Simulation summary

* MgCdSn2As4 in I-4: DFT-r2SCAN hole effective mass m_h* harmonically averaged over directions 0.123 m₀